r2SCAN gives Pr2Pd2In (P4/mbm) an occupation n_5d per Pr atom of 2.1, a barycentre of the filled part of the Pr 5d band referenced to the Fermi energy of -2.29 eV, an occupation n_4d per Pd atom of 9.3, a barycentre of the filled part of the Pd 4d band referenced to the Fermi energy of -3.25 eV, an occupation n_5s per In atom of 1.2 and a barycentre of the filled part of the In 5s band referenced to the Fermi energy of -5.52 eV.
r2SCAN predicts that rhombohedral GaIn$_{2}$TlF$_{6}$ (R$\bar{3}$, #148) has an occupation n_2p per F atom of 5.6 and a barycentre of the filled part of the F 2p band referenced to the valence band edge E$_{v}$ of -4.39 eV.
r²SCAN+U gives alluaudite-type AgCo$_{3}$H$_{2}$P$_{3}$O$_{12}$ an occupation n_3p per P atom of 1.1, a barycentre of the filled part of the P 3p band referenced to the valence band edge E$_{v}$ of -6.21 eV, an occupation n_2p per O atom of 5.1 and a barycentre of the filled part of the O 2p band referenced to the valence band edge E$_{v}$ of -4.05 eV.
r2SCAN gives orthorhombic Ga$_{4}$PdCa (Pmma, #51) an occupation n_4d per Pd atom of 9.2, a barycentre of the filled part of the Pd 4d band referenced to the Fermi energy of -4.43 eV, an occupation n_4s per Ga atom of 1.2, a barycentre of the filled part of the Ga 4s band referenced to the Fermi energy of -6.49 eV, an occupation n_4p per Ga atom of 2.2 and a barycentre of the filled part of the Ga 4p band referenced to the Fermi energy of -3.67 eV.
r2SCAN predicts that rhombohedral Hf$_{4}$KCN$_{4}$ (R$\bar{3}$m, #166) has an occupation n_3p per K atom of 6.0, a barycentre of the filled part of the K 3p band referenced to the Fermi energy of -15.54 eV, an occupation n_5d per Hf atom of 2.3, a barycentre of the filled part of the Hf 5d band referenced to the Fermi energy of -4.51 eV, an occupation n_2p per C atom of 3.4 and a barycentre of the filled part of the C 2p band referenced to the Fermi energy of -3.81 eV.
r²SCAN+rVV10 gives plumboselite (Pb3O2(SeO3)) (Cmc21) an occupation n_2p per O atom of 4.9 and a barycentre of the filled part of the O 2p band referenced to the valence band edge E$_{v}$ of -2.84 eV.
r²SCAN+rVV10 predicts that triclinic C$_{17}$H$_{15}$N$_{3}$OS (P$\bar{1}$, #2) has an occupation n_2p per N atom of 3.2, a barycentre of the filled part of the N 2p band referenced to the valence band edge E$_{v}$ of -5.04 eV, an occupation n_3p per S atom of 3.8 and a barycentre of the filled part of the S 3p band referenced to the valence band edge E$_{v}$ of -4.01 eV.
r²SCAN+rVV10 predicts that monoclinic C$_{12}$H$_{14}$AgF$_{6}$N$_{6}$Sb (C2/c, #15) has an occupation n_2p per C atom of 2.6, a barycentre of the filled part of the C 2p band referenced to the valence band edge E$_{v}$ of -5.93 eV, an occupation n_2p per N atom of 3.3, a barycentre of the filled part of the N 2p band referenced to the valence band edge E$_{v}$ of -4.92 eV, an occupation n_1s per H atom of 0.7 and a barycentre of the filled part of the H 1s band referenced to the valence band edge E$_{v}$ of -6.19 eV.
r2SCAN gives rhombohedral BaZn$_{2}$P$_{2}$O$_{8}$ (R$\bar{3}$, #148) an occupation n_2p per O atom of 5.2 and a barycentre of the filled part of the O 2p band referenced to the valence band edge E$_{v}$ of -2.85 eV.
r2SCAN predicts that tetragonal Mo$_{4}$Sc$_{3}$ (I4/mmm, #139) has an occupation n_3d per Sc atom of 1.8, a barycentre of the filled part of the Sc 3d band referenced to the Fermi energy of -1.35 eV, an occupation n_4d per Mo atom of 5.4 and a barycentre of the filled part of the Mo 4d band referenced to the Fermi energy of -2.01 eV.
r²SCAN+rVV10 predicts that monoclinic Tl$_{5}$I$_{3}$Br$_{2}$ (C2/m, #12) has an occupation n_6s per Tl atom of 2.0, a barycentre of the filled part of the Tl 6s band referenced to the valence band edge E$_{v}$ of -4.15 eV, an occupation n_6p per Tl atom of 0.9, an occupation n_5p per I atom of 5.2, a barycentre of the filled part of the I 5p band referenced to the valence band edge E$_{v}$ of -1.68 eV and an occupation n_4p per Br atom of 5.4.
r2SCAN gives monoclinic Sn$_{2}$In$_{8}$Au (C2/m, #12) an occupation n_5d per Au atom of 9.6, a barycentre of the filled part of the Au 5d band referenced to the Fermi energy of -4.95 eV, an occupation n_5s per In atom of 1.3, a barycentre of the filled part of the In 5s band referenced to the Fermi energy of -4.71 eV, an occupation n_5p per In atom of 1.7 and a barycentre of the filled part of the In 5p band referenced to the Fermi energy of -3.64 eV.
r²SCAN+rVV10 gives alpha″-cadmium arsenide an occupation n_4d per Cd atom of 10, a barycentre of the filled part of the Cd 4d band referenced to the Fermi energy of -8.96 eV, an occupation n_4s per As atom of 1.8, a barycentre of the filled part of the As 4s band referenced to the Fermi energy of -10.91 eV, an occupation n_4p per As atom of 4.6 and a barycentre of the filled part of the As 4p band referenced to the Fermi energy of -2.58 eV.
r2SCAN gives Heusler InCu$_{2}$Sc an occupation n_3d per Sc atom of 2.0, a barycentre of the filled part of the Sc 3d band referenced to the Fermi energy of -2.07 eV, an occupation n_3d per Cu atom of 9.7, a barycentre of the filled part of the Cu 3d band referenced to the Fermi energy of -3.28 eV, an occupation n_5s per In atom of 1.2 and a barycentre of the filled part of the In 5s band referenced to the Fermi energy of -6.43 eV.
r2SCAN predicts that Sr2Ni3RhSb4 (P-4m2) has an occupation n_3d per Ni atom of 9.0, a barycentre of the filled part of the Ni 3d band referenced to the Fermi energy of -1.83 eV, an occupation n_4d per Rh atom of 8.6, a barycentre of the filled part of the Rh 4d band referenced to the Fermi energy of -2.42 eV, an occupation n_5s per Sb atom of 1.7 and a barycentre of the filled part of the Sb 5s band referenced to the Fermi energy of -9.91 eV.
r2SCAN predicts that hexagonal ZnIrMgSi (P$\bar{6}$m2, #187) has an occupation n_5d per Ir atom of 8.4, a barycentre of the filled part of the Ir 5d band referenced to the Fermi energy of -3.40 eV, an occupation n_3d per Zn atom of 10, a barycentre of the filled part of the Zn 3d band referenced to the Fermi energy of -7.49 eV, an occupation n_3p per Si atom of 3.3 and a barycentre of the filled part of the Si 3p band referenced to the Fermi energy of -4.02 eV.
r²SCAN+rVV10 gives PdZrSe2 (P21/c) an occupation n_4d per Pd atom of 9.1, a barycentre of the filled part of the Pd 4d band referenced to the valence band edge E$_{v}$ of -3.26 eV, an occupation n_4d per Zr atom of 2.8, a barycentre of the filled part of the Zr 4d band referenced to the valence band edge E$_{v}$ of -3.19 eV, an occupation n_4p per Se atom of 4.5 and a barycentre of the filled part of the Se 4p band referenced to the valence band edge E$_{v}$ of -3.21 eV.
r²SCAN+rVV10 gives orthorhombic TaLiK$_{2}$Se$_{4}$ (Fddd, #70) an occupation n_3p per K atom of 6.0, a barycentre of the filled part of the K 3p band referenced to the valence band edge E$_{v}$ of -13.39 eV, an occupation n_5d per Ta atom of 3.8, an occupation n_4p per Se atom of 4.8 and a barycentre of the filled part of the Se 4p band referenced to the valence band edge E$_{v}$ of -1.69 eV.
r²SCAN+rVV10 gives monoclinic C$_{14}$H$_{18}$Cl$_{4}$MoN$_{2}$ (C2/m, #12) an occupation n_2p per N atom of 3.6, a barycentre of the filled part of the N 2p band referenced to the valence band edge E$_{v}$ of -5.41 eV, an occupation n_1s per H atom of 0.7, a barycentre of the filled part of the H 1s band referenced to the valence band edge E$_{v}$ of -5.69 eV, an occupation n_4d per Mo atom of 4.1 and a barycentre of the filled part of the Mo 4d band referenced to the valence band edge E$_{v}$ of -2.91 eV.
r2SCAN predicts that monoclinic Am$_{4}$Cm$_{6}$O$_{19}$ (Cm, #8) has an occupation n_6d per Am atom of 1.3, a barycentre of the filled part of the Am 6d band referenced to the Fermi energy of -4.07 eV, an occupation n_5f per Am atom of 5.9, a barycentre of the filled part of the Am 5f band referenced to the Fermi energy of -1.57 eV, a Cm 6d PDOS per atom integrated over occupied states of 1.2 and a mean energy of the occupied curium 6d states measured from E$_{F}$ of -3.66 eV.
r2SCAN predicts that orthorhombic ZrEuSe$_{3}$ (Pnma, #62) has an occupation n_5d per Eu atom of 1.4, an occupation n_4f per Eu atom of 6.9, a barycentre of the filled part of the Eu 4f band referenced to the Fermi energy of -0.17 eV, an occupation n_4d per Zr atom of 2.6, an occupation n_4p per Se atom of 4.6 and a barycentre of the filled part of the Se 4p band referenced to the Fermi energy of -3.30 eV.
r2SCAN gives trigonal Ti$_{2}$GaSr$_{3}$O$_{9}$ (P$\bar{3}$m1, #164) an occupation n_4s per Ga atom of 0.5, a barycentre of the filled part of the Ga 4s band referenced to the Fermi energy of -5.92 eV, an occupation n_4p per Ga atom of 0.7, a barycentre of the filled part of the Ga 4p band referenced to the Fermi energy of -3.79 eV, an occupation n_3d per Ti atom of 2.0 and a barycentre of the filled part of the Ti 3d band referenced to the Fermi energy of -3.08 eV.
r²SCAN+rVV10 gives tetragonal Eu$_{2}$Cs$_{3}$Cl$_{7}$ (I4/mmm, #139) an occupation n_5p per Cs atom of 6.0, a barycentre of the filled part of the Cs 5p band referenced to the valence band edge E$_{v}$ of -10.58 eV, an occupation n_5d per Eu atom of 1.0, a barycentre of the filled part of the Eu 5d band referenced to the valence band edge E$_{v}$ of -5.83 eV, an occupation n_4f per Eu atom of 7.0 and a barycentre of the filled part of the Eu 4f band referenced to the valence band edge E$_{v}$ of -0.12 eV.
r2SCAN gives Ca3CoIn3Sn2 (P-62m) an occupation n_5s per Sn atom of 1.6, a barycentre of the filled part of the Sn 5s band referenced to the Fermi energy of -7.34 eV, an occupation n_5p per Sn atom of 3.5 and a barycentre of the filled part of the Sn 5p band referenced to the Fermi energy of -2.06 eV.